- GaSe, 4 layers, AbbA CaaC BccB CbbC stacking order, atomic planes listed from the bottom, A/B/C for anions and a/b/c for cations: r2SCAN+rVV10 (remark: not checked against measurements) E_VBM relative to the top-surface vacuum level, at k = Γ + 0.07(K − Γ) -5.480 eV, projected weight of the highest-energy valence band state on layer 1 from the bottom 16 %, projected weight of the highest-energy valence band state on layer 2 from the bottom 38 %, projected weight of the highest-energy valence band state on layer 3 from the bottom 34 %, projected weight of the highest-energy valence band state on layer 4 from the bottom 12 %, CBM at Γ vs. vacuum (top surface) -3.767 eV
- amorphous oxide of Ga and Zn in the atomic ratio 2:1, O atom (bonded to 2 Ga and 1 Zn; 3.81 Å from the defect) at interstitial H (charge -1; as a hydroxyl; nearest metals Ga at 2.4 Å, Zn at 2.5 Å, Zn at 2.7 Å, Ga at 3.2 Å and Ga at 3.2 Å): r2SCAN (remark: not checked against measurements; a learned potential made the glass; metals trap two of the electrons; without the cell's charged background, about 0.2 eV higher per unit of positive charge; with the core hole its sign may differ) O 1s binding energy shift in the initial-state approximation, relative to the O mean in the pristine film -0.21 eV, initial-state chemical shift of the O 1s XPS binding energy from the same atom's defect-free value -0.18 eV
- N_O near the a-HfO2/a-In3GaZn2O8 interface, distance to interface 1 = 6.4 Å, in a-In3GaZn2O8, nearest neighbors 1 × Ga, 2 × In, 1 × Zn: HSE06 (remark: one site in one model; includes a wider rearrangement of the stack; not converged with the cell's size; its depth differs with its charge; this method missed its lab check) effective correlation energy U for defect charge q = +4 0.47 eV, effective correlation energy U for defect charge q = +3 -0.40 eV
- amorphous oxide of Ga and Zn in the atomic ratio 1:2, O atom (bonded to 1 Ga and 3 Zn; 3.82 Å from the defect) at an O vacancy (charge +2; the missing O was bonded to 1 Ga and 3 Zn; nearest metals Zn at 2.3 Å, Zn at 2.4 Å, Zn at 2.7 Å, Ga at 3.0 Å and Ga at 3.5 Å): HSE06 on r2SCAN geometries (remark: such values missed their lab check; a learned potential made the glass) ¹⁷O NMR quadrupolar coupling parameter C_Q -2.19 MHz